Calculated properties

formula; space group; case; method; remark; result
Ge2TeSe; Pm; -; DFT-r2SCAN; -; "ρ 5.56 g/cc; energy above the lowest-energy combination of other phases 69 meV/atom; cohesive energy 3.22 eV per atom"
orthorhombic Ga2GeO5; Cmcm; (023) face; DFT-r2SCAN; -; surface energy γ 1.13 J m-2
hexagonal ZnCu6Ge; P-6m2; -; optB86b-vdW; -; "ρ 8.74 g/cc; energy above the lowest-energy combination of other phases 3 meV/atom; total density of states (TDOS) at EF 0.31 per eV per atom"
Fe5CoGa2; P-4m2; (112) surface; DFT-r2SCAN; -; surface energy γ 1.90 J m-2
Cr3Si-type HgZr3; -; (211) face; DFT-r2SCAN; -; E_vac − EF 3.65 eV
CuZn2AlSe4; I-42m; interstitial Cl; the study of a defect (r2SCAN, against HSE06's band edges); -; "defect formation energy (DFE) with EF at the center of the band gap, under defect-favoring growth conditions 3.09 eV; interstitial formation energy at mid-gap (elemental reference) 1.56 eV"
hexagonal AlNiZr; P-62m; -; DFT-r2SCAN; -; magnetic moment 0.00 Bohr magnetons per atom
cubic Au7Cr; Fm-3m; -; DFT-r2SCAN; -; "maximum atomic magnetic moment μ_max 3.93 μ_B; saturation magnetization 0.38 T; absolute value of the spin polarization at EF 23 %; ferromagnetic stabilization energy relative to the lowest competing magnetic order 48 meV per magnetic atom"
orthorhombic PrCN2F; Cmcm; -; r2SCAN+rVV10; 4f moments left out; magnetic moment 0.00 Bohr magnetons per atom
orthorhombic AlFe3Ta3Si5; Immm; -; DFT-r2SCAN; -; E_form -0.45 eV per atom
trigonal La3N2; P-3m1; -; r2SCAN+D4; -; "E_exf 85.0 meV Å⁻²; E_exf (no vdW term) 76.41 meV Å⁻²"
Hf5Ge2Sb2; Cmce; -; DFT-r2SCAN; -; "modulus of rigidity 48 GPa; modulus of elasticity 128 GPa"